Calculated properties

When ZnSn<sub>3</sub>Ca<sub>2</sub> (P1, No. 1) is calculated with PET-OMat-S (machine-learned potential), the V/N is 26.8 Å³ per atom. When RhNaSe<sub>2</sub> (R-3m, No. 166) is calculated with TM, the V/N is 20.0 Å³ per atom. When LaGa6Al (P4/mmm) is calculated with DFT-PBEsol (remark: without LO-TO splitting), the highest Γ-point phonon frequency is 291 cm^-1. When TlSe-type In<sub>0.5</sub>Ga<sub>0.5</sub>Te (I4/mcm, No. 140) (at 4 gigapascals) is calculated with HISS+SOC, the V/N is 27.2 Å³ per atom.